Q: What does MACE-MPA-0 (machine-learned potential) give for Zr5TiO6 (P-6)?
A: The formation energy is -2.48 eV/atom.

Task: estimate the BLYP result for hexagonal YPd$_2$Al$_3$ (P6/mmm).
Answer: density of states within about 0.2 eV of the Fermi level 0.457 states/eV per atom

Task: estimate the LDA result for tetragonal YInSc$_2$Te$_2$ (P4mm).
Answer: calculated band gap 0.00 eV

Task: estimate the r²SCAN+D4 result for tetragonal Cu$_4$In (I4/m).
Answer: calculated band gap 0.00 eV

Q: What does HSE06 give for VS (P-6m2)?
A: The density of states within about 0.2 eV of the Fermi level is 0.484 states/eV per atom and the mean Fermi velocity is 6.001 10⁵ m/s.

Q: What does LDA give for tetragonal ordered GaP$_{0.4}$Sb$_{0.6}$ (I$\bar{4}$m2)?
A: The volume is 24.3 Å³/atom.

Q: What does r²SCAN give for rhombohedral Rb$_2$ScGaBr$_6$ (R$\bar{3}$)?
A: The static dielectric constant is 17.9.

Q: What does r²SCAN give for tetragonal ZrNi$_2$As$_2$ (I4/mmm)?
A: The formation energy is -0.57 eV/atom.

Task: estimate the r²SCAN result for hexagonal lanthanum(III) oxide (ε_[1$\bar{1}$00] = -1.5%, uniaxial).
Answer: lowest optical phonon at the zone centre (negative if imaginary) 101.8 cm⁻¹, mean electronic relative permittivity 4.446 and long-wavelength refractive index (mean over directions) 2.109
In experiments on unstrained La2O3 (P-3m1), the electronic permittivity is 4 (refractive index squared) and the refractive index is 2.03 (at 589 nm).

Task: estimate the PBEsol result for tetragonal ordered ZnS$_{0.2}$Se$_{0.8}$ (I$\bar{4}$).
Answer: lowest optical phonon at the zone centre (negative if imaginary) 76.62 cm⁻¹, mean lattice thermal conductivity at 300 K 15.96 W/(m K), lattice thermal conductivity across the c axis at 300 K 16.04 W/(m K), lattice thermal conductivity along the c axis at 300 K 15.81 W/(m K) and mean lattice thermal conductivity at 300 K with a single isotope of each element 16.53 W/(m K)

Task: estimate the PET-OMat-S (machine-learned potential) result for tetragonal WNi$_6$Sn (P4/mmm).
Answer: volume 12.5 Å³/atom

Task: estimate the EV93 result for monoclinic In$_2$Ga$_2$S$_3$Se (Cm) (biaxial ε$_∥$ = +2%, (100) plane).
Answer: calculated band gap 1.12 eV

Q: What does PBEsol give for monoclinic Zn$_2$Si$_2$PAs$_3$ (C2) (biaxial ε$_∥$ = +2%, (001) plane)?
A: The volume is 21.1 Å³/atom.

Task: estimate the r²SCAN result for cubic Sr$_2$Pb (Fm$\bar{3}$m).
Answer: hole mass (harmonic mean over directions) 0.541 m_e

Q: What does LDA (VWN) give for trigonal HfZrTiSe$_6$ (P312)?
A: The density of states within about 0.2 eV of the Fermi level is 0.155 states/eV per atom.

Q: What does TM give for CrFe2ScN (P4/mmm) (on the lattice of MoFe2ScN)?
A: The calculated band gap is 0.00 eV.

Task: estimate the WC result for rhombohedral LiRhTe$_2$ (R$\bar{3}$m) (remark: doubtful: the gap is so narrow that the bands may be crossed or inverted).
Answer: calculated band gap 0.06 eV

Task: estimate the HSE06 result for orthorhombic MgScAlO$_4$ (Imma).
Answer: calculated band gap 6.02 eV

Q: What does r²SCAN give for PtCd3 (C2/m)?
A: The lowest optical phonon at the zone centre (negative if imaginary) is 32.67 cm⁻¹.

Q: What does r²SCAN give for rhombohedral Ti$_2$WB$_6$ (R$\bar{3}$m)?
A: The density is 7.465 g/cm³, the mean distance to the nearest neighbour is 1.954 Å, the lattice constant a is 5.264 Å, the lattice constant c is 9.579 Å and the mean distance from the Ti site to its 12 nearest neighbours is 2.371 Å.

Task: estimate the HISS+SOC result for monoclinic TiSi$_4$C$_5$ (Cm).
Answer: density of states within about 0.2 eV of the Fermi level 0.203 states/eV per atom

Task: estimate the PET-OMat-S (machine-learned potential) result for trigonal InGa$_3$P$_3$Sb (P3m1) (biaxial ε$_∥$ = -1.6%, (11$\bar{2}$0) plane).
Answer: energy relative to the unstrained cell 4.795 meV/atom and mean in-plane stress, positive in tension -1.970 GPa

Q: What does PBEsol give for monoclinic Mg$_2$ZnC$_3$N$_6$ (C2/m)?
A: The static dielectric constant is 11.3.

Task: estimate the r²SCAN result for Zr2CuB2 (#65).
Answer: resistivity at 300 K 27.2 μΩ cm